DFT results

Q: What does DFT-HSE06 give for CsCdBiBr₆ (P3̄1c)?
A: The formation enthalpy is -1.2 eV atom⁻¹.

Task: estimate the DFT-PBEsol result for CoSiPt4 (Cmmm).
Answer: magnetic moment per atom 0.3 μ_B/atom

Task: estimate the mBJ+SOC result for AgTaO₃ (Pm3̄m) (on the lattice of KTaO3) (remark: doubtful).
Answer: electron effective mass 0.60 mₑ

Task: estimate the SevenNet-l3i5 (machine-learned potential) result for Sc₆AsS₄ (Cmcm).
Answer: V/N 19 Å³ per atom

Task: estimate the DFT-r2SCAN result for TeSeO4 (Ima2) (-1.5% biaxial strain in the (100) plane).
Answer: computed VBM–CBM gap 3.3 eV

Task: estimate the DFT-PBEsol result for Ru₃Co₂Si₅ (R3̄m).
Answer: V/N 12 Å³ per atom

Task: estimate the DFT-r2SCAN result for hexagonal close-packed Lu (+0.75% uniaxial strain along [11-20]).
Answer: cell parameter along the c axis 5.445 Å, volumetric mass density 9.980 g/cm^3, average nearest-neighbor distance 3.395 Å, shortest Lu nearest-neighbour distance 3.395 Å, first-shell Lu bond distance (max.) 3.531 Å and average strain perpendicular to the loading direction -0.170 %
When unstrained Lu (hexagonal, P63/mmc) is measured, a = 3.505, c = 5.553 Å. When unstrained Lu (α, hcp, P63/mmc) is measured, the density is 9.84 g/cm³ (293 K).

Task: estimate the MACE-MPA-0 (machine-learned potential) result for InAu2SnBi (C2/m) (remark: without LO-TO splitting).
Answer: highest phonon wavenumber at q = 0 (without LO–TO splitting) 139 cm⁻¹

Q: What does DFT-r2SCAN give for CoAsS (P2₁3)?
A: The computed direct band gap is 1.397 eV.

Q: What does DFT-PBEsol give for Ti3MoCo3Al (P-6m2)?
A: The density of states within about 0.2 eV of the Fermi energy is 1.018 states/eV per atom.

Q: What does DFT-r2SCAN give for La₅Ag₄Cd (P4/mmm)?
A: The formation enthalpy is -0.3 eV atom⁻¹.

Q: What does DFT-PBEsol give for Ir₃TiAl₄ (P2/m) (remark: doubtful: it relaxed to a cell whose proportions differ from the given one's by over 8%)?
A: The V/N is 14 Å³ per atom.

Task: estimate the DFT-PBEsol result for V₃Ru₄Zn (R3̄m).
Answer: formation enthalpy -0.3 eV atom⁻¹

Q: What does DFT-HSE06 give for Ca₂NiPdO₆ (R3̄) (R-3 order with 0% unlike pairs)?
A: The V/N is 12 Å³ per atom.

Task: estimate the WC result for SrBiCuS₂Se (Cmcm) (remark: doubtful: it includes the strain energy of another functional's geometry).
Answer: formation enthalpy -1.0 eV atom⁻¹

Q: What does DFT-r2SCAN give for Nb₂CoAl₄ (Cm) (spins ferromagnetic)?
A: The formation enthalpy is -0.3 eV atom⁻¹.